HgCu2GeSe3S (Cm); DFT-r2SCAN; elastic constant (C11) 106 GPa; elastic constant (C12) 35.1 GPa; elastic constant (C13) 56.1 GPa; elastic constant (C22) 113 GPa; elastic constant (C23) 55.4 GPa; elastic constant (C33) 82.8 GPa
PtY3Ge3 (C2/m); DFT-r2SCAN; elastic constant (C11) 187 GPa; elastic constant (C12) 61.4 GPa; elastic constant (C13) 41.0 GPa; elastic constant (C22) 179 GPa; elastic constant (C23) 70.5 GPa; elastic constant (C33) 168 GPa
AlMnBiO5 (Pbam); r²SCAN+U; elastic constant (C11) 253 GPa; elastic constant (C12) 121 GPa; elastic constant (C13) 126 GPa; elastic constant (C22) 366 GPa; elastic constant (C23) 122 GPa; elastic constant (C33) 335 GPa
Mn2TaHf (P4/mmm); DFT-r2SCAN; elastic constant (C11) 382 GPa; elastic constant (C12) 114 GPa; elastic constant (C13) 112 GPa; elastic constant (C33) 369 GPa; elastic constant (C44) 64.6 GPa; elastic constant (C66) 69.3 GPa
C20H16Br2 (P-1); r²SCAN+rVV10; elastic constant (C45) 2.1 GPa; elastic constant (C46) -0.2 GPa; elastic constant (C56) 1.3 GPa
Na5Ti2Si2O9(PO4) (P-1); DFT-r2SCAN; elastic constant (C11) 197 GPa; elastic constant (C12) 73.9 GPa; elastic constant (C13) 40.6 GPa; elastic constant (C22) 188 GPa; elastic constant (C23) 64.3 GPa; elastic constant (C33) 130 GPa
CaFe2Sb2P6O24 (R-3); r²SCAN+U; elastic constant (C11) 127 GPa; elastic constant (C12) 14.8 GPa; elastic constant (C13) 60.5 GPa; elastic constant (C33) 166 GPa; elastic constant (C44) 63.0 GPa; elastic constant (C14) -7.7 GPa
RhCr2N (P-6m2); DFT-r2SCAN; elastic constant (C11) 372 GPa; elastic constant (C12) 96.2 GPa; elastic constant (C13) 120 GPa; elastic constant (C33) 467 GPa; elastic constant (C44) 104 GPa
Sn2PtNi5 (I4/mmm); DFT-r2SCAN; elastic constant (C11) 316 GPa; elastic constant (C12) 123 GPa; elastic constant (C13) 147 GPa; elastic constant (C33) 270 GPa; elastic constant (C44) 108 GPa; elastic constant (C66) 67.1 GPa
RuWSc2C3 (Cm); DFT-r2SCAN; elastic constant (C44) 115 GPa; elastic constant (C55) 91.1 GPa; elastic constant (C66) 119 GPa; elastic constant (C15) 35.1 GPa; elastic constant (C25) 9.5 GPa; elastic constant (C35) 66.9 GPa
Pt3Fe (Pmmn); DFT-r2SCAN; elastic constant (C11) 377 GPa; elastic constant (C12) 169 GPa; elastic constant (C13) 189 GPa; elastic constant (C22) 357 GPa; elastic constant (C23) 194 GPa; elastic constant (C33) 350 GPa
Mn2NiSr8N8 (C2/m); DFT-r2SCAN; elastic constant (C44) 35.8 GPa; elastic constant (C55) 28.3 GPa; elastic constant (C66) 35.5 GPa; elastic constant (C15) 15.9 GPa; elastic constant (C25) -2.1 GPa; elastic constant (C35) 7.9 GPa
RuZrCa2O6 (P21/c); DFT-r2SCAN; elastic constant (C46) -2.0 GPa
Ru3Zr2Si4 (C2/c); DFT-r2SCAN; elastic constant (C11) 357 GPa; elastic constant (C12) 117 GPa; elastic constant (C13) 132 GPa; elastic constant (C22) 357 GPa; elastic constant (C23) 135 GPa; elastic constant (C33) 388 GPa
MnNb2Ta2 (I4/mmm); DFT-r2SCAN; elastic constant (C11) 331 GPa; elastic constant (C12) 156 GPa; elastic constant (C13) 140 GPa; elastic constant (C33) 300 GPa; elastic constant (C44) 64.8 GPa; elastic constant (C66) 54.7 GPa
C12H12Br2CdN2O2 (P-1); r²SCAN+rVV10; elastic constant (C44) 24.8 GPa; elastic constant (C55) 14.6 GPa; elastic constant (C66) 9.1 GPa; elastic constant (C14) -0.2 GPa; elastic constant (C15) -2.5 GPa; elastic constant (C16) -0.4 GPa